First-principles data

transition-state theory on rev-vdW-DF2//r2SCAN+rVV10 run on bare C54-TiSi2(001), 3-hexyne adsorbed, 1.57 nm² cell, gas at 10 Pa (remark: not checked against measurements; the adsorbed molecule has a nearly broken bond; the slab has a lower form) finished: log10 of the equilibrium fractional coverage by the intact molecule, ignoring reactions (250 °C) = 0.0
rev-vdW-DF2//r2SCAN+rVV10 run on bare Cu(111), (cyclopentadienyl)tris(dimethylamido)hafnium adsorbed on a full inhibitor layer of butanethiol (bound by BuSH → C4H9S* + ½ H2; 6.1 per nm²), less one molecule per cell,, 1.48 nm² cell (remark: not checked against measurements) finished: molecular adsorption energy (negative if bound) = -0.64 eV
LDA on r2SCAN+rVV10 geometries run on substitutional Nb on the Li site at the 180° (11-20) domain wall of LiTaO3 (R3c), Y wall, defect charge +4, fractional position (0.25, 0.25, 0.25) in the non-polar parent's rhombohedral cell, areal density one defect per 81 Å² (remark: not checked against measurements; the periodic cell distorts the wall's potential step; uncorrected for its images' field, which can attract the wall) finished: binding energy to the wall (positive if they attract) = 0.036 eV, size of its energy difference between the two domains = 0.000 eV
DFT-HSE06 run on 4H-SiC in P6_3mc, #186, B–F complex (B_Si–F_C), lowest formation energy configuration for each q (remark: not checked against measurements) finished: change in formation energy at a hydrostatic volume change of -1.5% (charge 0) = -35 meV, change in formation energy at a hydrostatic volume change of +1.5% (charge 0) = 26 meV, change in formation energy at -2% biaxial strain in the (001) plane (charge 0) = -345 meV, change in formation energy at +2% biaxial strain in the (001) plane (charge 0) = 176 meV, change in formation energy at -1% strain under uniaxial stress along [100] in the most favourable orientation (charge 0) = -221 meV, change in formation energy at +1% strain under uniaxial stress along [100] in the most favourable orientation (charge 0) = -37 meV
r2SCAN+rVV10//rev-vdW-DF2 run on surface reaction SiH2I2* → SiHI2* + H* on the Ni-terminated δ-Ni2Si(100) surface (axes b < a < c) (remark: not checked against measurements; an adsorbate has partly split) finished: reaction energy (each species adsorbed separately) = -0.46 eV
HSE06-D3(BJ)//r2SCAN+rVV10 run on hydroxylated monoclinic HfO2(-111), with 2.3 terminal OH and 2.3 bridging OH per nm², reaction O-H* + AlEt3 → O-AlEt2* + C2H6 (first ligand exchange), 1.31 nm² cell (remark: not checked against measurements; other bonds change too) finished: reaction energy (from the separated reactants to the separated products) = -3.27 eV, reaction energy (from the separated reactants to the adsorbed products, before desorption) = -2.66 eV
harmonic transition-state theory on RPBE//rev-vdW-DF2 run on ligand dissociation Ir(CH3C(O)CHC(CH2)O)* → Ir* + CH3C(O)CHC(CH2)O* on the mixed Al/Ir-terminated (110) face of IrAl (remark: an earlier saddle may be higher; the saddle is mainly another motion than the bond's breaking) finished: log10 of the forward rate constant in s⁻¹ (200 °C) = 3.2, log10 of the forward rate constant in s⁻¹ (300 °C) = 5.1, log10 of the forward rate constant in s⁻¹ (400 °C) = 6.4, log10 of the backward rate constant in s⁻¹ (300 °C, per site at unit coverages) = 4.3
RPBE on r2SCAN+rVV10 geometries run on one Mo atom on free-standing graphene with a divacancy rebuilt as three pentagons and three heptagons (remark: the same calculation in r2SCAN+rVV10 missed its lab check; the saddle is unconfirmed) finished: energy relative to the free atom (at the transition state for passing through) = 1.77 eV, energy relative to an adatom on the pristine sheet (at the transition state for passing through) = 1.60 eV
RPBE run on near-interface V_S, amorphous SiO2 on 1L MoS2, 1.5 Å into the monolayer MoS2 from interface 1, total charge 0, reaction: the S vacancy + H2 → 2 H on its cations (remark: one path at one site in one model; not checked against measurements) finished: energy of the initial state relative to the neutral site alone and H2 in the gas = 0.09 eV, energy of the transition state relative to the neutral site alone and H2 in the gas = 1.03 eV, energy of the final state relative to the neutral site alone and H2 in the gas = 0.22 eV
DFT-r2SCAN run on LaSi2 in I4_1/amd, #141, La substituting for Si in an off-center position finished: relaxation volume (216-site supercell) = 25.9 Å³, distance from the defect atom to the nearest Si atom = 2.73 Å, displacement of the La defect atom from the center of its site = 0.95 Å, Bader charge of the La defect atom = 0.76 e
r2SCAN+rVV10 run on perovskite SrHfO3 with 1 Al substituting for Hf and 1 H interstitial per 8 formula units, minimum-energy configuration among those sampled, fully optimized, P1 symmetry, a ≤ b ≤ c in pseudocubic notation (remark: not checked against measurements; includes local shifts around the defects) finished: mean polar displacement of Hf along a = 0.008 Å, mean polar displacement of Hf along b = 0.002 Å, mean polar displacement of Hf along c = 0.004 Å, ionic polarization from formal charges = 2.2 μC/cm²
detailed balance with unit sticking on optB88-vdW//rev-vdW-DF2 run on SiFI3 adsorbed on Co/Si-terminated CoSi(100) (remark: the same calculation in rev-vdW-DF2 missed its lab check on binding energies) finished: log10 of the desorption rate constant in s⁻¹ (200 °C) = -12.4, log10 of the desorption rate constant in s⁻¹ (300 °C) = -7.3, log10 of the desorption rate constant in s⁻¹ (400 °C) = -3.7